Simulation summary

monoclinic Ge2Te3 (#12) | r²SCAN | ρ_calc 4.59 g/cm³ | formation energy with respect to competing phases 20 meV atom⁻¹ | atomisation energy per atom 2.95 eV atom⁻¹
monoclinic Ag2SiS3 (#14) | a calculation of effective masses (r2SCAN on HSE06's structure, without spin-orbit coupling) | absolute CBM offset between spin channels 0.00 eV | splitting between the lowest and next conduction bands at the conduction band minimum 1.20 eV | minimum splitting between the top two valence bands near the VBM 0.00 eV | effective hole mass m_h* along the direction of smallest mass 1.38 mₑ | maximum eigenvalue of the hole effective-mass tensor 3.42 mₑ | absolute VBM offset between spin channels 0.00 eV
tetragonal In4As3S (#121), neutral missing indium atom | r2SCAN+rVV10 | vacancy-induced change in total magnetic moment 0.00 μB
SrV2O5 (Pmmn) | r²SCAN | average volume per atom 13.3 Å³ per atom
monoclinic C6O2F4 (#14) | HSE | calculated E_gap 2.74 eV
cubic Zr3SnC (#221) | r2SCAN+rVV10 | area-weighted mean surface energy from the Wulff construction 1.69 J m-2 | percentage of total facet area from the dominant form in the equilibrium morphology 54 % | Wulff shape flatness 1 | elongation of the Wulff polyhedron 1 | sphericity Ψ of the equilibrium particle shape 0.94 | ΔE_f (5 nm particle) -0.390 eV atom⁻¹
Sc2RhGa (P4/mmm) | r2SCAN+rVV10 | formation energy -0.86 eV atom⁻¹
cubic Ga26SbN27 (#225) | r2SCANh | average volume per atom 9.5 Å³ per atom
stannite Cu2ZnGeS4 (#121), neutral missing copper atom, Cu-rich chemical potentials | r²SCAN | formation enthalpy 0.54 eV
tetragonal PbLa2Te4 (#122) | r²SCAN | formation energy -1.45 eV atom⁻¹
monoclinic La3Ni2Ga3 (#12) | r²SCAN | average volume per atom 22.3 Å³ per atom
trigonal CaMg2As2 (#164) | r2SCAN+rVV10 | shear modulus μ 41.6 GPa | modulus of elasticity in tension 100 GPa